Computed values

DFT (PBEsol) predicts that PbMnWO₆ in P312 has an elastic constant C44 of 41.96 GPa, a largest spin moment on one atom of 2.692 μB, a Poisson's ratio (Hill average) of 0.308, a longitudinal speed of sound in a polycrystal of 4.749 km/s, a transverse speed of sound in a polycrystal of 2.503 km/s and an elastic Debye temperature of 352.5 K.

MACE-MPA-0 (machine-learned potential) predicts that Nb₂Ru₃ in I4/mmm has an elastic constant C44 of 66.19 GPa and a Poisson's ratio (Hill average) of 0.401.